Formula	Space group	Functional	Remark	E_form [eV atom⁻¹]
In5P4Sb	R3m	DFT-PBEsol	-	-0.14
Ni₅Mn₂Sb	I4/mmm, no. 139	DFT (LDA)	doubtful: it includes the strain energy of another functional's geometry	-0.06
Ba₂SnAs₂	Immm, no. 71	DFT (r2SCAN)	-	-0.99
ScIn₃C₃	P6₃/mmc, no. 194	DFT-PBEsol	-	0.52
B₅PAs₂Sb₂	I4̄m2, no. 119	DFT (r2SCAN)	-	0.08
Rb₂AgRuF₆	Fm3̄m, no. 225	DFT (r2SCAN)	-	-2.24
UPt₅Al₂	I4/mmm, no. 139	DFT-PBEsol	-	-0.80
Na₂LaYSe₄	P2/m, no. 10	hybrid DFT (HSE06)	-	-1.95
Na₂Li₂ZrS₂O₂	C2/m, no. 12	MACE-MPA-0 (machine-learned potential)	-	-1.82
GeWSSe3	Pm	MS-B86bl	doubtful: it includes the strain energy of another functional's geometry	-0.17
Ti₂Cu₃Ni	Cmmm, no. 65	BEEF-vdW	-	-0.01
NiPbF₆	R3̄, no. 148	optB88-vdW	-	-1.96